Crystal	Functional	Remark	ΔE_rxn (species adsorbed separately) [eV]
the reaction SiF2I* → SiF2* + I* on Ni-terminated δ-Ni2Si(100) (axes b < a < c)	rev-vdW-DF2	not checked against measurements; a bond is so stretched that an adsorbate may be little more than its pieces	-0.14
breakdown of CHNH already adsorbed on N/Ti-terminated TiN(100) into CH* and NH*	rev-vdW-DF2	not checked against measurements	1.20
the reaction Al(CH3)2BrCl* → Al(CH3)BrCl* + CH3* on Al/Sc-terminated Al3Sc(111)	rev-vdW-DF2	this method puts whole depositions too far uphill	-0.36
reaction SiCH3* → CH3* + Si* on Si-terminated TiSi(210) (axes b < c < a)	optB88-vdW//rev-vdW-DF2	not checked against measurements	0.32